## cubic perovskite SrNbO3 (space group Pm-3m), biaxially strained by +2.4% in the (001) plane, cell otherwise fixed
AM05 results
remark: doubtful: it includes the strain energy of another functional's geometry
energy relative to the unstrained cell: 39.38 meV/atom

## CdZnSe2 (space group P63mc), -1.5% biaxial strain in the (0001) plane
Stillinger-Weber (force field) results
energy relative to the unstrained cell: 4.652 meV/atom
mean in-plane stress, positive in tension: -1.997 GPa